DFT results

O₄SSn, ultrathin sheet, strained +0.5% along both in-plane axes by DFT-PBEsol => E_vac − E_VBM 7.97 eV
Cl₆NaNb, ultrathin sheet, strained -3% along both in-plane axes by HSE06@PBE => E_vac − E_VBM 8.54 eV
MoSeTe, sheet by DFT-r2SCAN => E_vac − E_VBM 5.22 eV
GeSb₂Te₄, ultrathin sheet by DFT-HSE06 => E_vac − E_VBM 5.08 eV
In₄SSe₃, ultrathin sheet by DFT-PBE (remark: doubtful) => E_vac − E_VBM 5.99 eV
BiSbSe₃, ultrathin sheet by r²SCAN+D3(BJ) (remark: doubtful) => E_vac − E_VBM 5.91 eV
TiSnS4, sheet, +1.2% biaxial strain in its plane by DFT-r2SCAN => E_vac − E_VBM 6.86 eV
Mo2Te3S, sheet, +4.8% biaxial strain in its plane by DFT-PBEsol (remark: doubtful) => E_vac − E_VBM 4.77 eV
BiSbTe₃, ultrathin sheet by DFT-PBEsol => E_vac − E_VBM 5.10 eV
ZrPtS2Se2, sheet by DFT-PBEsol (remark: doubtful) => E_vac − E_VBM 5.37 eV
AsP, ultrathin sheet, strained +0.75% along both in-plane axes by rSCAN => E_vac − E_VBM 4.85 eV
OPb, ultrathin sheet by PW91 => E_vac − E_VBM 4.72 eV